crystal  symmetry  system  functional  remark  ΔEf [eV]
rhombohedral Cu6Pd  R-3m, rhombohedral  neutral Pd vacancy, supercell of 28 atoms, under copper-rich conditions  LDA  doubtful: it includes the strain energy of another functional's geometry  1.66
Rh6BSn4  P63/mmc  neutral Rh vacancy, 44-atom cell, from the pure elements  PBEsol  -  1.42
Ta2MoN3  Pmc21  neutral N vacancy (next to 4 Mo and 1 Ta), 24-atom cell, from the pure elements  r2SCAN+SOC  doubtful: it includes the strain energy of another functional's geometry  0.65
rhombohedral Ag3Mg4Sn  R-3m, rhombohedral  neutral Sn vacancy, 32-atom supercell, elemental reference states  PET-MAD-S 1.6 (machine-learned potential)  -  0.53
hexagonal BaCdOSe  P63mc, hexagonal  neutral interstitial Cd, 32-atom supercell, elemental reference states  HSE06  -  2.90
Br6CdV2  -  neutral Br vacancy (next to 3 V) in a sheet, 27-atom supercell, elemental reference states  LDA  not the ground state; doubtful: it includes the strain energy of another functional's geometry  4.06
orthorhombic Ca3MnN3  Cmcm, orthorhombic  neutral Mn vacancy, 56-atom supercell, elemental reference states  MACE-MPA-0 (machine-learned potential)  -  3.69
rhombohedral Au6Ba2PdSi  R-3m, rhombohedral  neutral Pd on the Au site, 30-atom supercell, elemental reference states  PET-OMAD-S (machine-learned potential)  -  -0.14
triclinic AsIn2N  P1, triclinic  neutral N vacancy (site 3 of 3), 24-atom supercell, elemental reference states  r²SCAN  -  0.63
trigonal As2In3Sb  P-3m1, trigonal  neutral Sb on the As site, 24-atom supercell, elemental reference states  PBEsol  -  0.30
tetragonal As4La2Pt3Ru  P-4m2, tetragonal  neutral Pt vacancy (5-fold site), 30-atom supercell, elemental reference states  r²SCAN  -  1.49
tetragonal As3GaIr4La2  P-4m2, tetragonal  neutral La vacancy, 30-atom supercell, elemental reference states  HSE06  doubtful: it includes the strain energy of another functional's geometry  4.78
triclinic Ge7SeSnTe7  P1, triclinic  neutral Ge vacancy (site 4 of 7), 32-atom supercell, elemental reference states  LDA  doubtful: it includes the strain energy of another functional's geometry  0.46
Cu2Zn3  Fdd2  neutral C interstitial, 30-atom cell, Zn-rich  LDA  doubtful: it includes the strain energy of another functional's geometry  3.27
orthorhombic In2ScZn  Cmcm, orthorhombic  neutral In vacancy, 32-atom supercell, elemental reference states  r²SCAN  -  1.23
MgAu5Al  P4/mmm  neutral Au-on-Mg antisite, 28-atom cell, from the pure elements  PET-OMat-S (machine-learned potential)  -  1.63
In7GaP7Sb  Cm  neutral In vacancy (site 5 of 7), 32-atom cell, from the pure elements  PBEsol  doubtful  3.67
monoclinic Al2In2N5Sc  Cm, monoclinic  neutral In on the Al site (site 2 of 2), 30-atom supercell, elemental reference states  HSE06  doubtful: it includes the strain energy of another functional's geometry  3.00
Zn8SSe7  Cm  neutral Se vacancy (site 5 of 5), 32-atom cell, from the pure elements  PBEsol  doubtful: it relaxed to a cell whose proportions differ from the given one's by over 8%  3.46
trigonal Si3Sn  P3m1, trigonal  neutral Sn vacancy (site 2 of 3), supercell of 36 atoms, under silicon-rich conditions  SOGGA11  doubtful: it includes the strain energy of another functional's geometry  2.40
rhombohedral BaMo6Te8  R-3, rhombohedral  neutral C interstitial, 30-atom supercell, elemental reference states  r²SCAN  -  2.70
orthorhombic Ca2PtSr  Pnma, orthorhombic  neutral O interstitial, 32-atom supercell, elemental reference states  HSE06  doubtful: it includes the strain energy of another functional's geometry  -5.19
trigonal Ge2La3PdSn3  P31m, trigonal  neutral Sn vacancy, 27-atom supercell, elemental reference states  PBEsol  -  1.16
tetragonal AgAlAu14  P4/mmm, tetragonal  neutral Ag on the Au site (site 4 of 5), 32-atom supercell, elemental reference states  r²SCAN  -  -0.06
tetragonal Hf2N5TiZr2  I4mm, tetragonal  neutral Zr on the Hf site (site 1 of 2), 50-atom supercell, elemental reference states  PET-MAD-S 1.6 (machine-learned potential)  -  -0.15
trigonal Al6Ga2Ru  P31m, trigonal  neutral Ga vacancy, 27-atom supercell, elemental reference states  r2SCAN-L  doubtful: it includes the strain energy of another functional's geometry  1.12
Tl2SiSe3  P-1  neutral Se vacancy (site 1 of 3), 36-atom cell, from the pure elements  optB86b-vdW  doubtful: it includes the strain energy of another functional's geometry  1.91
trigonal Se3TeTiZr  P3m1, trigonal  neutral Te on the Ti site, 54-atom supercell, elemental reference states  LDA  doubtful: it includes the strain energy of another functional's geometry  3.25
YbBi2O4Br  P4/mmm  neutral Br interstitial, 32-atom cell, from the pure elements  PBEsol  doubtful: the result may have an error that comes from the set-up or the analysis  2.44
orthorhombic Hf3Mo2Pd  Cmmm, orthorhombic  neutral Hf vacancy (14-fold site), 24-atom supercell, elemental reference states  r²SCAN  -  4.24
orthorhombic Ge2O8SiSn  Cmmm, orthorhombic  neutral Ge vacancy, 24-atom supercell, elemental reference states  r²SCAN  doubtful: it includes the strain energy of another functional's geometry  11.63
Mg2Y3CrS8  R-3m  neutral S vacancy (next to 1 Mg and 3 Y), 28-atom cell, from the pure elements  HSE06  doubtful: it includes the strain energy of another functional's geometry  4.44